Computed values

| compound | symmetry | case | functional | remark | result |
|---|---|---|---|---|---|
| hydrogen-terminated silicon (111) with one Si-H bond per top-layer atom | - | etch step (*Si)3SiBr + HF(g) → (*Si)2SiBrF + *SiH (HF breaking the Si-Si back bond), 1.15 nm² surface cell | rev-vdW-DF2//r2SCAN+rVV10 | not checked against measurements | energy change on adsorption of the intact reactant (negative if bound) -0.22 eV |
| clean Cu(110) | - | reaction SiMe3(NMe2) → SiMe3* + NMe2* (dissociative adsorption), 1.08 nm² surface cell | r2SCAN+rVV10 | - | TS bond length of the Si–N bond that is cleaved 2.26 Å; lower bound on ν_imag at the transition state 212 cm⁻¹ |
| intermediate in the aqueous cleavage of the Si-C bond of Si(OH)2F-CH3 (a cluster model of a low-k organosilicate) by F⁻ | - | 3 further explicit waters, etchant at 1 mol/L, associative path; at this point: adduct | ωB97M-V/SMD//B3LYP-D4 | - | Wiberg bond index (WBI) for the Si-C bond to the departing group 0.76; net atomic charge of the silicon centre from intrinsic atomic orbitals 1.86 e; q_IAO(leaving C) -0.94 e |
| clean Ru(0001) | - | reaction Hf(OtBu)4 → C16H35HfO4* + H* (by C-H scission; Hf(OtBu)4 = tetrakis(tert-butoxo)hafnium) at a full inhibitor layer of (dimethylamino)trimethylsilane (bound by SiMe3(NMe2) → SiC5H14N* + ½ H2; 1.9 per nm²), 1.57 nm² supercell | r2SCAN+rVV10 | an unconfirmed saddle; the inhibitors move aside, over an unknown barrier | Bader charge on the reacting Ru atom in the transition state 0.06 e; Bader charge on the reacting C atom in the transition state -0.18 e; Bader charge on the reacting H atom in the transition state -0.06 e |
| clean Ru(0001) surface versus an a-HfO2 surface with 6.7 OH groups per nm² | - | initial uptake of tetrakis(dimethylamido)titanium with no inhibitor, precursor pressure at the surface 10 Pa | transition-state theory on optB88-vdW//r2SCAN+rVV10 (no better than guessing on published processes) | r2SCAN+rVV10 missed its lab check on sticking probabilities; first steps on ideal surfaces, not a film's selectivity; one patch of a glass that a learned potential made; this approach missed its lab check on selectivity; uptake on Ru(0001) may be too high | log10 of the uptake selectivity for Ru(0001) over HfO2 (ratio of rates) at 150 °C 0.0; log10 of the uptake selectivity for Ru(0001) over HfO2 (ratio of rates) at 250 °C 0.0; log10 of the uptake selectivity for Ru(0001) over HfO2 (ratio of rates) at 350 °C 0.0 |
| aqueous cleavage of the Si-O bond of Si(OH)3-OAs(OH)2 (a cluster model of arsenic-doped oxide) by HF with H3O⁺ | - | associative route in 1 M pre-associated etchant with 3 extra explicit solvent waters, an alternative to the lowest-lying route located | LC-ωPBE-D3(BJ)/SMD//B3LYP-D4 | this method missed its lab check | Gibbs free energy barrier at 25 °C (largest rise from the reactants or any preceding minimum) 56.5 kJ/mol |
| clean W(110) | - | reaction C4H7O* + H2O → butanal + OH* at a full inhibitor layer of butanal (bound by butanal → C4H7O* + ½ H2; 4.0 per nm²), surface cell area 1.48 nm², p = 10 Pa | transition-state theory on r2SCAN+rVV10 | this method missed its lab check on layers' densities and losses; other bonds change too | E_a for desorption of the gaseous product (Arrhenius, 250 °C) 1.30 eV; log10 of the pre-exponential factor for product desorption in s⁻¹ at 250 °C 19.3; log10[k_des(product) (s⁻¹)] at 250 °C 6.7 |
| α-Al2O3 | R-3c, No. 167 | As_Al, charge state -2, off-center As, free-carrier scattering neglected, defect concentration 1×10²⁰ cm⁻³, 300 K, RTA | r2SCAN + T-matrix and Boltzmann transport | this method missed its lab check on dopants that give free carriers; the defect's scattering is probably a little low | frequency below which phonons carry 50% of the heat 3.6 THz; phonon MFP Λ at κ_cum/κ_L = 50% 46 nm |
| isolated neutral Ta–Au diatomic system | - | lowest state found, referenced to the free atoms | scalar-relativistic PBE0 | not checked against measurements; lacks spin-orbit coupling, which matters here | two-body interaction energy at 1.8 Å separation 5.651 eV; two-body interaction energy at 2 Å separation 0.450 eV; two-body interaction energy at 2.2 Å separation -1.699 eV |
| tetragonal polymorph of Hf0.5Zr0.5O2 (P42/nmc) with 12.5% of its cation sites taken by Lu and 12.5% by Ta | - | fully relaxed, single Hf12Zr12Lu4Ta4O64 SQS | r2SCAN+rVV10 | this method missed its lab check | total energy difference with respect to the polar Pca2_1 polymorph 20.5 meV per formula unit |
| non-crystalline InGaZnO4 formed by cooling at 270 kelvin per picosecond | - | Zn atom (neighbours O at 1.86, 2.02, 2.11 and 2.18 Å; H at 1.68 Å; nearest metal Zn at 2.71 Å; 1.68 Å from the defect) at interstitial H (charge 0; as H on metal; nearest metals Zn at 1.7 Å, Zn at 1.7 Å, Zn at 2.6 Å, Zn at 2.7 Å and Zn at 3.0 Å) | LAK on r2SCAN geometries | a learned potential made the glass; the isotropic part lacks core polarization; this form is never the stable one in HSE06 | isotropic HFCC of ⁶⁷Zn -1.0 MHz; ⁶⁷Zn HFC tensor principal value of least magnitude -0.2 MHz; principal value of A(⁶⁷Zn) with the second-largest magnitude 15.3 MHz; principal value of A(⁶⁷Zn) with the largest magnitude -18.0 MHz |
| gas-phase dissociation TaCl4(OtBu)⁻ → TaCl3(OtBu) + Cl⁻ | - | - | ωB97M-V//ωB97X-D3(BJ) | not checked against measurements | D(0 K) 2.45 eV |
| clean MgO(100) | - | Cl atom (bonded to Si, and to Mg of the surface) of intact adsorbed SiMe3Cl, surface coverage 0.71 nm⁻² | r2SCAN on r2SCAN+rVV10 geometries | at best metastable, as a reacted form is lower | ground-state q_Bader(Cl) -0.80 e; QTAIM charge of Cl in the presence of the core hole, including the hole's charge -0.03 e; change in adsorbate Bader electron population from the ground state to the core-hole state (overestimates electron transfer) 0.08 |
| interstitial H near the interface of Al2O3 on As-terminated In0.5Ga0.5As(001) | - | In0.5Ga0.5As side, 1.2 Å from interface 2, where Al2O3 meets the lower As-terminated (001) surface of In0.5Ga0.5As, binds to 1 As in charge state +1 and to 1 As in charge state -1 | DFT-r2SCAN | one site in one model; one charge is only metastable; includes a wider rearrangement of the stack; the same calculation in HSE06 missed its lab check | (+1/-1) charge transition level above the VBM of In0.5Ga0.5As 0.40 eV; (0/-1) charge transition level above the VBM of In0.5Ga0.5As -1.05 eV |
| TaAs | I41md, No. 109 | freestanding 1.72 nm thick membrane with (100) surface orientation, made, 10 ML thick | PBEsol + non-self-consistent spin-orbit coupling on rescaled r2SCAN geometries | - | g(E_F), electronic density of states per atom at the Fermi level 0.312 states/(eV atom) |
| gallium zinc oxide (amorphous, 1 Ga per 2 Zn) | - | Ga atom (bonded to 4 O; 3.61 Å from the defect) at an O vacancy holding one H (charge +1; as H on metal; the missing O was bonded to 2 Ga and 2 Zn; nearest metals Ga at 1.7 Å, Zn at 2.5 Å, Zn at 2.7 Å, Zn at 3.4 Å and Ga at 3.6 Å) | DFT-r2SCAN | not checked against measurements; a learned potential made the glass; includes a lasting rearrangement of the glass; without the cell's charged background, about 0.2 eV higher per unit of positive charge; with the core hole its sign may differ | initial-state Ga 1s core-level binding energy shift relative to the Ga average in the defect-free film -0.13 eV; ΔE_B(Ga 1s, initial state) with respect to the same site in the defect-free cell -0.19 eV |
| β-Si3N4 (0001) facet functionalized with NH2 at 6.0/nm² and NH at 6.0/nm² | - | I atom (bonded to Hf; accepting 2 H bonds from N; one of 4 alike) of intact adsorbed HfI4, surface coverage 0.67 nm⁻² | HSE06 ΔSCF on r2SCAN+rVV10 geometries | not checked against measurements | ΔBE(I 3d5/2) vs. I bonded to Hf in HfI4(g) -2.90 eV |
| antiparallel bilayer of WS2 in AbA CbC stacking | - | stacking written from the bottom layer up, anion sites capitalized | HSE06 on r2SCAN+rVV10 geometries | not checked against measurements | energy of the valence band top at the Gamma point measured from the vacuum level above -5.775 eV; share of the VBM partial charge density in layer 1 from the bottom 50 %; share of the VBM partial charge density in layer 2 from the bottom 50 %; E_CBM(K) − E_vac (top side) -3.807 eV; wavefunction weight on layer 1 from the bottom at the conduction band edge E_c 50 %; wavefunction weight on layer 2 from the bottom at the conduction band edge E_c 50 % |
| clean Cu(111) surface versus an a-SiO2 surface with 4.1 OH groups per nm² | - | initial uptake of (cyclopentadienyl)trimethoxohafnium after the inhibitor bis(dimethylamino)dimethylsilane (100 Pa; a layer with a one-molecule gap in each cell wherever it stays), precursor pressure at the surface 10 Pa | transition-state theory on r2SCAN+rVV10 (no better than guessing on published processes) | this method missed its lab check on sticking probabilities; first steps on ideal surfaces, not a film's selectivity; one patch of a glass that a learned potential made; the limits are for a further step that takes 1 s or no time; the slab has a lower form; this approach missed its lab check on selectivity; uptake on SiO2 is rough | lower bound on the uptake rate on Cu(111) relative to that on SiO2 at 150 °C, as log10 0.5; lower bound on the uptake rate on Cu(111) relative to that on SiO2 at 250 °C, as log10 -1.6; lower bound on the uptake rate on Cu(111) relative to that on SiO2 at 350 °C, as log10 -2.1; upper limit of the common logarithm of the uptake rate on Cu(111) divided by that on SiO2, 150 °C 2.0; upper limit of the common logarithm of the uptake rate on Cu(111) divided by that on SiO2, 250 °C 2.2; upper limit of the common logarithm of the uptake rate on Cu(111) divided by that on SiO2, 350 °C 2.1 |
| the gas-phase ion-pair formation e⁻ + GaCl2(OPh) → GaCl(OPh)⁺ (rearranged) + Cl⁻ + e⁻ | - | - | r2SCAN-D4//ωB97X-D3(BJ) | not checked against measurements | 0 K thermochemical threshold energy 7.95 eV |
| C | Fd-3m | interstitial Mo | DD-RSH-CAM | a lower state may be missing; not converged with the cell's size; less sure for a partly filled d or f shell; this method missed its lab check | ε(0/+) − E_v 0.99 eV; E_c − ε(0/+) 4.57 eV; ε(−/0) − E_v 5.05 eV; E_c − ε(−/0) 0.50 eV |
| splitting of adsorbed SiH2N(C(CH3)(NCH3))(CH3) into surface-bound SiH2 and N,N'-dimethylacetamidinate fragments on the CoSi2(111) face terminated by silicon | - | Me-amd: N,N'-dimethylacetamidinate | harmonic transition-state theory on r2SCAN+rVV10//rev-vdW-DF2 | the same calculation in rev-vdW-DF2 missed its lab check on barriers | log10 k_f(200 °C) in s⁻¹ 5.5; log10 k_f(300 °C) in s⁻¹ 6.7; log10 k_f(400 °C) in s⁻¹ 7.6; log10 of the reverse reaction rate per site in s⁻¹ at unit coverages and 300 °C 7.0 |
| AlAs | - | Co_Al, defect density 1e20 cm-3, -1 charge state, 3 unpaired spins, electron-phonon scattering not included | HSE06 (partly with r2SCAN force constants) + T-matrix and Boltzmann transport | the same calculation in r2SCAN missed its lab check on dopants that give free carriers; the defect's scattering is probably a little low; leaves out scattering by the defect's spin or reorientation | average phonon-defect scattering rate at 0.5 THz due to force-constant changes only 0.0062 ns⁻¹; average phonon-defect scattering rate at 1 THz due to force-constant changes only 0.11 ns⁻¹; average phonon-defect scattering rate at 1.5 THz due to force-constant changes only 0.60 ns⁻¹; average phonon-defect scattering rate at 2 THz due to force-constant changes only 2.5 ns⁻¹; average phonon-defect scattering rate at 3 THz due to force-constant changes only 13 ns⁻¹; average phonon-defect scattering rate at 4 THz due to force-constant changes only 13 ns⁻¹ |
| •Si≡SiO2 dangling-bond center close to the interface between SiO2 and (110)-oriented Si0.75Ge0.25 biaxially strained to Si | - | 1.4 Å into the amorphous SiO2 from interface 1, total charge +1, reaction: Si-H → bare Si + H in a nearby bond | HISS | one path at one site in one model; the same calculation in HSE06 missed its lab check | E_a,rev 0.60 eV |